| Compound | Symmetry | Theory | Remark | Result |
|---|---|---|---|---|
| orthorhombic ZrC2N4 | Pbcn | r²SCAN+rVV10 | - | density 4.27 g/cc; signed distance to the hull of all other phases (positive above) 32 meV/atom; cohesive energy of the solid 6.44 eV per atom |
| full-Heusler Co2FeAl (110) surface | - | DFT (r2SCAN) | - | surface energy σ 2.53 J m⁻² |
| ZrRh4In3 | I4/mmm | r²SCAN+DMFT at 600 K with a fixed double counting | - | magnetic-ion contribution to the states at the poorer edge of the DMFT gap (0 if there is no gap or a wide band sets it) 0.00 % |
| rhombohedral Sn(OH)Br | R-3 | r²SCAN+rVV10 | - | magnetic moment per atom 0.00 μ_B/atom |
| hexagonal Re3OsN | P63mc | DFT (r2SCAN) | - | magnetic moment per atom 0.00 μ_B/atom |
| orthorhombic HfGe2N4 | Pnma | DFT (r2SCAN) | - | calculated E_g 2.11 eV |
| tetragonal Ti5Mn4 | I4/mmm | DFT-PBEsol | the magnetic order is undecided | magnetic moment per atom 0.00 μ_B/atom |
| monoclinic MnFeIn2O6 | P21/c | hybrid DFT (HSE06) | - | calculated E_g 2.24 eV |